DFT results

* non-crystalline In–Ga–Zn oxide with [In]:[Ga]:[Zn] = 3:2:1, H atom (neighbours In at 1.84 Å (which has 4 O), In at 1.95 Å (5 O); nearest O at 2.53 and 2.68 Å) at an O vacancy holding one H (charge -1; as H on metal; the missing O was bonded to 4 In; nearest metals In at 1.9 Å, In at 2.1 Å, In at 2.4 Å, In at 2.9 Å and Ga at 3.5 Å): r2SCAN (remark: such values missed their lab check, which had only other elements; a learned potential made the glass; it may ionize in a larger cell; metals trap two of the electrons, and in HSE06 such forms are almost never as stable as charge +1) quadrupole coupling C_Q of ²H 0.057 MHz, field-gradient asymmetry η 0.21
* diffusion of the O interstitial or interstitialcy along the Σ13 (31-40) twin boundary in WC-type TaN: PBEsol (remark: not checked against measurements) migration barrier (along [0001]) 2.21 eV, migration barrier (along [5-720]) 6.55 eV, migration barrier in the easiest direction minus the bulk's -1.39 eV, migration barrier in the easiest direction minus the bulk's, plus the segregation energy -5.04 eV
* interstitial O near the interface of Si2N2O on Si(001), 0.3 Å into the Si from interface 2, bonded to 2 Si at charge 0, bonded to 2 Si at charge -2, Fermi level at the VBM of Si, against O2 molecules: HISS (remark: one site in one model; its rebonding leaves an atom further out short of a bond; the defect moves or rebonds away from this site; not checked against measurements) formation energy (charge -1) -0.79 eV
* pristine p(2×2)-reconstructed Ge(100) with buckled dimers, C atom (in C2H6N; bonded to 3 H and N; one of 2 alike) of the adsorbed product of the step Ti(NMe2)4 → Ti(NMe2)3* + NMe2*, surface concentration Γ = 0.78 nm⁻²: r²SCAN ΔSCF on r²SCAN+rVV10 geometries (remark: its lab check passed, but had no case like this; the product may have lower forms) core-level C 1s binding energy (from the vacuum level of the adsorbate-free surface, calibrated to one measured line) 289.99 eV
* non-crystalline In–Ga–Zn oxide with [In]:[Ga]:[Zn] = 1:4:1, Ga atom (neighbours O at 1.82, 1.82, 1.89 and 1.93 Å; nearest metal Ga at 2.99 Å; 2.37 Å from the defect) at interstitial H (charge +1; as a hydroxyl; nearest metals Ga at 2.3 Å, Ga at 2.4 Å, Ga at 2.7 Å, Ga at 3.0 Å and Ga at 3.0 Å): r2SCAN (remark: such values missed their lab check; a learned potential made the glass) quadrupole coupling C_Q of ⁷¹Ga -19.3 MHz, field-gradient asymmetry η 0.51
* an O vacancy with added H near the interface of orthorhombic Hf0.5Zr0.5O2(100) on amorphous SiO2, 5.7 Å into the amorphous SiO2 from interface 1: r2SCAN (remark: one site in one model; one charge is only metastable; the same calculation in HSE06 missed its lab check) transition level above valence band of orthorhombic Hf0.5Zr0.5O2 (0/-1) 4.46 eV
* V_O defect in the interface region of HfO₂ on GaAs(110), a-HfO₂ region, 3.2 Å from interface 1 (top face of GaAs(110) facing HfO₂), 4-fold coordinated to Hf: HSE06 (remark: one site in one model) net spin moment (charge state 0) 0.00 μB, shortest distance across the vacancy, Hf-Hf (charge state 0) 3.33 Å
* monoclinic P21/c Hf₀.₅Zr₀.₅O₂ with 3.12% cation-site Ba doping and 1.56% of O sites vacant for charge compensation, in-plane cell vectors of the polar phase's (111) plane scaled by +2% biaxial strain, own orientation of lowest energy, one special quasi-random Zr₁₆Hf₁₅BaO₆₃ cell: PBEsol (remark: not checked against measurements) energy relative to the polar Pca21 film -14.5 meV per formula unit